r2SCAN meta-GGA run on TiRe3 (Immm, no. 71) finished: shear modulus = 156 GPa, elastic modulus = 402 GPa
r2SCAN meta-GGA run on Ba12Ru3WO28 (P-1) finished: shear modulus = 28 GPa, elastic modulus = 76 GPa
r2SCAN meta-GGA run on Zr4N5 (I4/m, no. 87) finished: shear modulus = 129 GPa, elastic modulus = 322 GPa
r2SCAN meta-GGA run on CoGeO3 (C2/c) finished: shear modulus = 57 GPa, elastic modulus = 150 GPa